{"formula": "P1 Ta1 V2", "sg": "Cmcm, orthorhombic", "xc": "r²SCAN", "magnetic moment [μB/atom]": 0.00}
{"formula": "H3 N1 O4", "sg": "R-3, rhombohedral", "xc": "HSE06", "computed least direct gap [eV]": 5.64}